r2SCAN+D3(BJ) predicts that Ge substituting for Sb in Mg2InSbN4 (space group Pmn21) (1 in 4) has a calculated widest gap near the Fermi level of 1.616 eV and a calculated gap between filled and empty levels of 0.000 eV.
r²SCAN gives the (010) surface of RaCoN3 (space group C2/m) (6.7 Å film) a surface energy of 0.48 J/m2.
r²SCAN predicts that the CaTl2I4(100) surface (space group C2/m, No. 12) (6.5 Å film) has an ionization potential of 6.03 eV.
PBEsol+DMFT gives a (110) film of HfZrAg2 (about 7 Å thick, with Ti for the outermost Zr) a largest lasting moment of a d shell in the paramagnet of 1.066 μB, a largest instantaneous moment of a d shell of 1.886 μB and a mass enhancement of the quasiparticles of 1.793.
HSE12s predicts that a Mo_In center in hexagonal InGaO3 (1 in 6) has a calculated widest gap near the Fermi level of 1.893 eV, a calculated gap between filled and empty levels of 1.288 eV, a net spin moment of the cell of 3 μB and a largest spin moment on one atom of 2.608 μB. As measured, undoped InGaO3 (β-Ga2O3 type, C2/m) has a band gap of 3.3 eV (approximate).
GGA-PBEsol predicts that a V_F^{×} center (site 3 of 6) in a sheet of ZnBi2F12 (30-atom cell) has a calculated widest gap near the Fermi level of 3.780 eV and a calculated gap between filled and empty levels of 0.000 eV.
r²SCAN gives the SrAg2Al2(110) surface (space group P4/nmm, No. 129) (8.8 Å film) a work function of 3.73 eV.
PET-MAD-S 1.6 (machine-learned potential) predicts that a neutral Nb vacancy (next to 8 Nb) in Nb3V (space group Fm-3m) (32-atom cell, V-rich) has a formation energy of 2.18 eV.
GGA-PBEsol predicts that the barite-type KBF4(010) surface (8.2 Å film) has a surface energy of 0.18 J/m2.
sX-LDA gives a Se_Cl center (site 2 of 2) in SrTl2SnCl6 (space group R3, No. 146) (1 in 18) a calculated widest gap near the Fermi level of 2.318 eV, a calculated gap between filled and empty levels of 0.913 eV, a net spin moment of the cell of 1 μB and a largest spin moment on one atom of 0.368 μB.
r²SCAN predicts that GaAl5P3Sb3 (space group Pmm2, No. 25) has an electron effective mass of 0.34 m_e.
GGA-PBEsol gives IrPtTe6 (space group R-3, No. 148) a calculated band gap of 0.00 eV.
HSEsol gives a Ge_Nb center (12-fold site) in Nb5Te4 (space group I4/m, No. 87) (1 in 15) (remark: doubtful: the cells may differ in a second way, such as a distortion that only some of them made, so their differences needn't come from the stated change) a density of states within about 0.4 eV of the Fermi level of 0.211 states/eV per atom.
PET-OMat-S (machine-learned potential) gives the NiAu5(100) surface (space group C2/m, No. 12) (8.7 Å film) a surface energy of 0.79 J/m2.
PET-MAD-S 1.6 (machine-learned potential) gives Ta3MoGa2C2 (space group P3m1, No. 156) a lowest optical phonon at the zone centre (negative if imaginary) of 57.66 cm⁻¹.
GGA-PBEsol predicts that a Nb_Ta center (12-fold site) in Ta3B4 (space group Immm, No. 71) (1 in 15) has a density of states within about 0.4 eV of the Fermi level of 0.271 states/eV per atom.
mBEEF predicts that an Ir_Ru center in SrRu2O6 (space group P-31m, No. 162) (1 in 6) has a net spin moment of the cell of 1 μB and a largest spin moment on one atom of 1.793 μB.
r²SCAN predicts that a V_Tl^{×} center in TlAsTe2 (space group R3m, No. 160) (28-atom cell, from the pure elements) has a formation energy of 0.90 eV.
r2SCAN-L predicts that Nb2ZrVB3 (space group Cm) has a calculated band gap of 0.00 eV.
r²SCAN gives the Y2Sb(100) surface (space group P4/nmm, No. 129) (8.8 Å film) a work function of 3.27 eV.
GGA-PBEsol predicts that a V_Ba^{×} center in BaHfS3 (space group R-3c, No. 167) (30-atom cell, from the pure elements) (remark: doubtful) has a formation energy of 7.28 eV.
r2SCAN+D3(BJ) gives HfZrTaTeSe5 (space group Cm) a mean distance from Te to its 3 nearest neighbours of 2.843 Å and a mean distance from Se to its 3 nearest neighbours of 2.652 Å.
PET-OMat-S (machine-learned potential) predicts that Sc6SbSe5 (space group C2/m, No. 12) has a bulk modulus of 76 GPa.
r²SCAN gives Pb5GeSe6 (space group P-62m, No. 189) (remark: doubtful: the cell and its end members may not have kept one structure) an energy of mixing from PbSe and GeSe in the P63/mmc structure of 15.32 meV/atom.